* F4GeMg in Amm2: PET-MAD-S 1.6 (machine-learned potential) lowest ω_opt(Γ) (< 0 if imaginary) -84.41 cm^-1
* AgKTe in P-6m2: r2SCAN meta-GGA m_e* 0.10 m_e